Compound  Functional  Energy from the start [eV]
Al2O3: α-Al2O3 with 1 Hf and 1 Mg added, and 3 Al removed, in charge state −1, structure 418f0e  Ours   (PBEsol)  0.12
Si: silicon with 1 F, 1 Sb and 1 Si added, structure 3c828b  Ours   (PBEsol)  -0.59
AlN: AlN with 1 C, 1 Sc and 3 H added, and 1 Al removed, structure ff4498  Ours   (PBEsol)  -4.02
SiC: 4H-SiC with 1 C and 1 N added, and 2 Si removed, structure 9a528d  Ours   (PBEsol)  -0.30